{"compound": "ordered Hf0.5Zr0.5O2", "space_group": "Pc", "system": "pair made of silicon substituting for hafnium and aluminum substituting for hafnium, polar orthorhombic phase, Hf and Zr in alternate (001) planes, charge 0, spin 1/2, about C1 symmetry, nucleus: O with 1 Al at 1.83 Å and 1 Zr at 2.15 Å, with the most spin", "method": "r²SCAN on HSE06 geometries", "remark": "a lower, rearranged state exists", "¹⁷O NQCC [MHz]": -10.6, "∫(ρ↑ − ρ↓) dV over the atom's Voronoi cell [electrons]": 0.656}
{"compound": "sapphire (aluminum oxide)", "system": "pair made of yttrium substituting for aluminum and chlorine substituting for oxygen, charge +2, spin 1/2, about C1 symmetry, nucleus: O with 4 Al at 1.87 to 2.01 Å, 2.47 Å from the atom with the most spin", "method": "PBEsol on HSE06 geometries", "remark": "the sign means little, as η is near 1", "¹⁷O NQCC [MHz]": -0.83}
{"compound": "monoclinic HfO2", "space_group": "P21/c", "system": "Si on Hf's site next to Ti on Hf's site, charge +1, spin 1/2, about C1 symmetry, nucleus: O with 3 Hf at 2.07 to 2.18 Å and 1 O at 2.16 Å, 2.16 Å from the atom with the most spin", "method": "r²SCAN on HSE06 geometries", "remark": "a lower, rearranged state exists", "¹⁷O NQCC [MHz]": -6.39, "∫(ρ↑ − ρ↓) dV over the atom's Voronoi cell [electrons]": 0.459}